Simulation summary

HSE06 on r²SCAN+rVV10 geometries predicts that a 180° ferroelectric domain wall lying in the (101̄0) plane of wurtzite MgSe (IDB*, zigzag orientation, biaxial strain ε = -3% in the plane normal to [0001]) (remark: not checked against measurements; small changes of the gap are unreliable) has a theoretical band gap (of a single domain, on the supercell's k-mesh) of 3.65 eV, a theoretical band gap (with the walls, on the supercell's k-mesh) of 3.70 eV, a valence band edge relative to a single domain's of -0.01 eV and a conduction band edge relative to a single domain's of 0.04 eV. PBEsol gives P42/nmc-phase Hf₀.₅Zr₀.₅O₂ whose cation sites are 18.8% In and whose O sites are 4.69% vacant, the vacancies compensating the dopant (σ = 0, single SQS configuration, Hf₁₃Zr₁₃In₆O₆₁) (remark: not checked against measurements; the tetragonal cell is distorted, and is tetragonal only on average; nearer to cubic than to tetragonal) a theoretical band gap (counting any defect levels) of 3.06 eV. r2SCAN gives polar orthorhombic (Pca21) Hf0.5Zr0.5O2 with V on 12.5% of the cation sites and compensating vacancies on 3.12% of the cation sites (stress-free, one quasi-random Zr14Hf13V4O64 cell) (remark: not checked against measurements) a theoretical band gap (counting any defect levels) of 2.21 eV. HSE06 on r²SCAN+rVV10 geometries gives non-polar orthorhombic Hf₀.₅Zr₀.₅O₂ (space group Pbcn) co-doped with 6.25 cat.% Al and 6.25 cat.% Ta (σ = 0, single SQS configuration, Hf₁₄Zr₁₄Al₂Ta₂O₆₄) (remark: not checked against measurements) a theoretical band gap (counting any defect levels) of 5.69 eV. HSE06 on r²SCAN+rVV10 geometries predicts that rock salt AlN with Ge on 12.5% of the cation sites and compensating vacancies on 4.17% of the cation sites (stress-free, one quasi-random Al40Ge6N48 cell) (remark: this method missed its lab check) has a theoretical band gap (counting any defect levels) of 3.99 eV. HSE06 on r²SCAN+rVV10 geometries predicts that antipolar orthorhombic (Pbca) HfO₂ doped with 6.25 cat.% Al, charge-compensated by oxygen vacancies on 1.56% of the O sites (Hf₃₀Al₂O₆₃ SQS supercell, one configuration, matched to the polar phase's (001) plane at -3% biaxial strain, own lowest-energy orientation) (remark: not checked against measurements) has a theoretical band gap (counting any defect levels) of 5.26 eV. HSE06 on r²SCAN+rVV10 geometries gives polar orthorhombic (Pca21) ZrO₂ with Lu on 3.12% of the cation sites and Ta on 3.12% of the cation sites (0 GPa, one Zr₃₀LuTaO₆₄ quasirandom supercell, spatially uniform +P to −P switching, cross-plane oxygen motion through Pbcm) a theoretical band gap (at the transition state) of 5.30 eV. HSE06 on r²SCAN+rVV10 geometries gives La-substituted polar orthorhombic Hf₀.₅Zr₀.₅O₂ with La on 6.25% of cation sites and 1.56% of the O sites vacant to compensate it (Hf₁₅Zr₁₅La₂O₆₃ SQS supercell, one configuration, matched to the polar phase's (111) plane at 0% biaxial strain, own lowest-energy orientation) (remark: not checked against measurements) a theoretical band gap (counting any defect levels) of 5.00 eV. HSE06 on r²SCAN+rVV10 geometries gives scandium-doped wurtzite GaN (29.2% of cation sites) (zero stress, single Ga₃₄Sc₁₄N₄₈ SQS, homogeneous polarization switching via the nonpolar h-BN-like phase) a theoretical band gap (at the transition state) of 2.86 eV. r²SCAN+rVV10 predicts that wurtzite AlN:In with 25% cation substitution and In columns running along the c axis (Al₃₆In₁₂N₄₈ periodic cell, no epitaxial constraint, relaxed lattice) (remark: the same calculation in HSE06 missed its lab check) has a theoretical band gap (counting any defect levels) of 2.81 eV. HSE06 on r²SCAN+rVV10 geometries predicts that Ba-substituted polar orthorhombic ZrO₂ with Ba on 6.25% of cation sites and 3.12% of the O sites vacant to compensate it ((111) film, biaxial strain ε = +2%, one quasi-random cation arrangement in a Zr₃₀Ba₂O₆₂ cell) (remark: not checked against measurements; the polar phase is strongly distorted) has a theoretical band gap (counting any defect levels) of 5.21 eV. r2SCAN predicts that GaN in the flat-layer P6_3/mmc-type hexagonal structure (planarity imposed), 33.3% of cation sites occupied by In (+3% biaxial strain relative to the wurtzite phase's (0001) plane, one Ga₃₂In₁₆N₄₈ SQS cell) (remark: the same calculation in HSE06 missed its lab check) has a theoretical band gap (counting any defect levels) of 1.24 eV. HSE06 on r²SCAN+rVV10 geometries predicts that lutetium-doped wurtzite AlN (16.7% of cation sites) (biaxially strained (0%) (0001) film, single Al₄₀Lu₈N₄₈ SQS, coherent polarization reversal through the layered hexagonal phase) has a theoretical band gap (at the transition state) of 3.35 eV. r2SCAN predicts that wurtzite-structure GaN containing 8.33 at.% calcium and 8.33 at.% hafnium relative to total cations (σ = 0, single SQS configuration, Ga₄₀Ca₄Hf₄N₄₈) (remark: the same calculation in HSE06 missed its lab check) has a theoretical band gap (counting any defect levels) of 2.06 eV. HSE06 gives tetragonal (P42/nmc) ZrO2 with Ga on 12.5% of the cation sites and F on 6.25% of the anion sites (stress-free, one quasi-random Zr28Ga4O60F4 cell) (remark: not checked against measurements; the tetragonal cell is distorted, and is tetragonal only on average) a theoretical band gap (counting any defect levels) of 5.77 eV. r2SCAN predicts that P42/nmc-phase HfO₂ whose cation sites are 12.5% Gd and whose O sites are 3.12% vacant, the vacancies compensating the dopant (Hf₂₈Gd₄O₆₂ SQS supercell, one configuration, matched to the polar phase's (001) plane at -2% biaxial strain, own lowest-energy orientation) (remark: not checked against measurements; the tetragonal cell is distorted, and is tetragonal only on average; 4f levels left out) has a theoretical band gap (counting any defect levels) of 4.76 eV. DD-PBE0 on r²SCAN+rVV10 geometries gives an anatase cell of 8 TiO₂ units with neodymium replacing 1 of the titanium atoms and 1 H in the interstices (lowest-energy configuration found, zero stress, space group P1) (remark: not checked against measurements; 4f levels left out) a theoretical band gap of 3.98 eV. r2SCAN gives wurtzite Al0.67Sc0.33N with B on 16.7% of the cation sites ((0001) film at -1% biaxial strain, one quasi-random Al24Sc16B8N48 cell) (remark: the same calculation in HSE06 missed its lab check) a theoretical band gap (counting any defect levels) of 2.50 eV. HSE06 predicts that wurtzite-structure ZnO containing 4.17 at.% lithium and 4.17 at.% indium relative to total cations (σ = 0, single SQS configuration, Zn₄₄Li₂In₂O₄₈) (remark: this method missed its lab check) has a theoretical band gap (counting any defect levels) of 2.39 eV. HSE06 on r²SCAN+rVV10 geometries gives Ba-substituted polar orthorhombic HfO₂ with Ba on 3.12% of cation sites and 1.56% of the O sites vacant to compensate it ((001) film, +2% biaxial strain, Hf₃₁BaO₆₃ SQS cell, homogeneous polarization switching with polar and spacer layers interchanged) a theoretical band gap (at the transition state) of 5.51 eV. r²SCAN+rVV10 predicts that polar orthorhombic (Pca21) ZrO₂ with Ga on 6.25% of the cation sites and Nb on 6.25% of the cation sites (σ = 0, single SQS configuration, Zr₂₈Ga₂Nb₂O₆₄) (remark: not checked against measurements) has a theoretical band gap (counting any defect levels) of 3.62 eV. LDA predicts that rs-GaN with 18.8% Hf and 6.25% charge-compensating vacancies on the cation sites (σ = 0, single SQS configuration, Ga₃₆Hf₉N₄₈) (remark: the same calculation in HSE06 missed its lab check) has a theoretical band gap (counting any defect levels) of 1.79 eV. HSE06 on r²SCAN+rVV10 geometries predicts that wurtzite Al0.75Sc0.25N with Hf on 6.25% of the cation sites and compensating vacancies on 2.08% of the cation sites (stress-free, one quasi-random Al32Sc12Hf3N48 cell, uniform polarization reversal through the layered hexagonal structure) has a theoretical band gap (at the transition state) of 3.02 eV. HSE06 on r²SCAN+rVV10 geometries predicts that ZrO₂:Gd,Ge (antipolar Pbca, Gd = 6.25% of cations, Ge = 3.12% of cations, compensating V_O = 1.56% of O sites) (σ = 0, single SQS configuration, Zr₂₉Gd₂GeO₆₃) (remark: not checked against measurements; 4f levels left out) has a theoretical band gap (counting any defect levels) of 5.18 eV.